First-principles data

compound; space group; case; functional; remark; vacuum work function [eV]
hexagonal ordered CrW₀.₅Mo₀.₅N₂ (112̄0); P6̄m2; 4.2 Å thin film; r²SCAN; doubtful: the cells may be in different spin or electronic states, so their differences needn't come from the stated change; 4.2
rhombohedral Ni₂PdSn₄ (0001); R3̄m; 8.9 Å thin film; PBEsol; -; 4.0
orthorhombic As₂Zr₃ (100); Pnma; 10.5 Å thin film; r2SCAN+D3(BJ)-ATM; -; 3.8
orthorhombic In₃Ru (100); Pnma; 10.9 Å thin film; r²SCAN; -; 4.3
orthorhombic Au₃Mg₈Sn₂ (010); Cmmm; 13.7 Å thin film; HSE06; -; 4.5
orthorhombic RuScTa₂ (010); Immm; 9.0 Å thin film; r²SCAN; -; 4.4
orthorhombic C₄NZr₅ (010); Immm; 4.6 Å thin film; r²SCAN; -; 2.6
tetragonal Al₅Ta₄ (100); I4/mmm; 8.8 Å thin film; r2SCAN+SOC; -; 4.0
monoclinic S₆Se₄Sn₃Ti₂; C2/m; ultrathin sheet, 1 monolayer; HSE03; -; 6.2
UAs; Fm-3m; (001) surface, 11.4 Å film; r²SCAN; -; 3.8
tetragonal AlAu₃Pd₄ (100); I4/mmm; 10.2 Å thin film; r2SCAN+D3(BJ); -; 5.1
CaPd4In2; I4/mcm; (100) surface, 7.9 Å film; r²SCAN; -; 4.3
NaTaOCl4; -; neutral Na vacancy in a sheet, 28-atom cell; PBEsol; -; 7.8
orthorhombic AgCu₅Ni₂ (110); Pmm2; 10.4 Å thin film; PBEsol; -; 5.0
Ag₃Sn; -; (0001)-oriented film, ~7 Å thick, outermost Sn replaced by Pb; r2SCAN+rVV10; -; 4.4
Au5Ag6Sn; Immm; (001) surface, 6.1 Å film; PBEsol; -; 4.8
Co₅Fe₆Ni; -; (101̄0)-oriented film, ~10 Å thick ({211} of the parent cubic lattice); BEEF-vdW; -; 4.5
monoclinic CoPtSe₄; P2/m; ultrathin sheet, 1 monolayer; r²SCAN; -; 5.7
monoclinic Ba₂CaNbO₆ (010); C2/m; 8.9 Å thin film; r²SCAN; -; 5.7
CaCu2Zn2; I4/mmm; (100) surface, 8.2 Å film; BLYP; -; 2.7
tetragonal ordered Zr₀.₅Ti₀.₅Pd (110); P4/mmm; 13.0 Å thin film; LDA; -; 4.1
orthorhombic B₄MoV₂ (100); Immm; 4.5 Å thin film; r²SCAN; -; 4.7
cubic HfIrSn (110); F4̄3m; 11.1 Å thin film; HSE06; -; 4.1
tetragonal SnTa₈ (110); I4/mmm; 6.9 Å thin film; PBEsol; -; 4.9
tetragonal GaIr₄Sc₅ (110); P4/mmm; 4.5 Å thin film; LDA; -; 3.5
CuTe₂Ti₆; -; (101̄0)-oriented film, approximately 12 Å thick, indexed in the unit cell of the ordered structure; r²SCAN; doubtful: the cells may be in different spin or electronic states, so their differences needn't come from the stated change; 3.7
tetragonal CoSiSr (100); P4/nmm; 5.8 Å thin film; mBEEF; -; 2.7
trigonal Al₂Cu₃Pd₄ (101̄0); P3̄m1; 10.9 Å thin film; PBEsol; -; 4.6
Sr2Pt2Al3; C2/m; (001) surface, 12.9 Å film; LDA; -; 3.1
FeCo2Ni; R3m; (11-20) surface, 4.9 Å film; r²SCAN; -; 4.3
tetragonal Ag₂Au₅Cu (100); I4/mmm; 4.0 Å thin film; r²SCAN; -; 5.0
orthorhombic PdPt₄Zr (010); Cmcm; 17.8 Å thin film; r²SCAN; -; 4.7